Computed values

| Crystal | Symmetry | Theory | Result |
|---|---|---|---|
| YScOSe2 | P4/nmm, No. 129 | r2SCAN meta-GGA | pressure coefficient of the band gap dE_g/dP -42.4 meV/GPa; calculated hydrostatic deformation potential of the gap (dE_g/dlnV) 3.28 eV; calculated logarithmic volume derivative of the minimum direct bandgap 4.23 eV; bulk modulus 77.4 GPa |
| mercury amide chloride | Pmma, No. 51 | r²SCAN+rVV10 | pressure coefficient of the band gap dE_g/dP 27.3 meV/GPa; calculated hydrostatic deformation potential of the gap (dE_g/dlnV) -1.01 eV; calculated logarithmic volume derivative of the minimum direct bandgap -1.66 eV; bulk modulus 37.2 GPa |
| ordered FeSe1.5S0.5 | Pm, No. 6 | r2SCAN meta-GGA | pressure coefficient of the band gap dE_g/dP 5.2 meV/GPa; calculated hydrostatic deformation potential of the gap (dE_g/dlnV) -0.68 eV; calculated logarithmic volume derivative of the minimum direct bandgap -1.85 eV; bulk modulus 131 GPa |
| YSbO2S | P2_1/m, No. 11 | r2SCAN meta-GGA | pressure coefficient of the band gap dE_g/dP -45.0 meV/GPa; calculated hydrostatic deformation potential of the gap (dE_g/dlnV) 3.44 eV; calculated logarithmic volume derivative of the minimum direct bandgap 2.48 eV; bulk modulus 76.4 GPa |
| CaMg3O4 | Pmmm, No. 47 | r2SCAN meta-GGA | pressure coefficient of the band gap dE_g/dP 56.8 meV/GPa; calculated hydrostatic deformation potential of the gap (dE_g/dlnV) -8.43 eV; calculated logarithmic volume derivative of the minimum direct bandgap -8.43 eV; bulk modulus 149 GPa |
| C16H8O10V2 | I4_122, No. 98 | r²SCAN+rVV10 | pressure coefficient of the band gap dE_g/dP -30.4 meV/GPa; calculated hydrostatic deformation potential of the gap (dE_g/dlnV) 1.22 eV; calculated logarithmic volume derivative of the minimum direct bandgap 1.11 eV; logarithmic derivative of the magnetic moment with respect to volume 0.07; bulk modulus 40.2 GPa |
| RbSn2Br5 | I4/mcm | r²SCAN+rVV10 | pressure coefficient of the band gap dE_g/dP -86.4 meV/GPa; calculated hydrostatic deformation potential of the gap (dE_g/dlnV) 1.34 eV; bulk modulus 15.5 GPa |
| CdSbAt | P21/m | r²SCAN+rVV10 | pressure coefficient of the band gap dE_g/dP 413 meV/GPa; calculated hydrostatic deformation potential of the gap (dE_g/dlnV) -5.33 eV; calculated logarithmic volume derivative of the minimum direct bandgap -5.33 eV; bulk modulus 12.9 GPa |
| C4H8Br4STe | P-1, No. 2 | r²SCAN+rVV10 | pressure coefficient of the band gap dE_g/dP -129 meV/GPa; calculated hydrostatic deformation potential of the gap (dE_g/dlnV) 1.40 eV; calculated logarithmic volume derivative of the minimum direct bandgap 1.44 eV; bulk modulus 10.9 GPa |
| tetragonal CsAuI3 perovskite | I4/mmm, No. 139 | r²SCAN+rVV10 | pressure coefficient of the band gap dE_g/dP -276 meV/GPa; calculated hydrostatic deformation potential of the gap (dE_g/dlnV) 4.51 eV; calculated logarithmic volume derivative of the minimum direct bandgap 4.27 eV; bulk modulus 16.3 GPa |
| K2MgSnSe4 | I-42m | r²SCAN+rVV10 | pressure coefficient of the band gap dE_g/dP 44.0 meV/GPa; calculated hydrostatic deformation potential of the gap (dE_g/dlnV) -1.14 eV; calculated logarithmic volume derivative of the minimum direct bandgap -1.28 eV; bulk modulus 25.8 GPa |
| Mn3Cr3Sn2O16 | Cm | r²SCAN+U | pressure coefficient of the band gap dE_g/dP -3.8 meV/GPa; calculated hydrostatic deformation potential of the gap (dE_g/dlnV) 0.54 eV; calculated logarithmic volume derivative of the minimum direct bandgap 0.54 eV; logarithmic derivative of the magnetic moment with respect to volume 0.53; bulk modulus 140 GPa |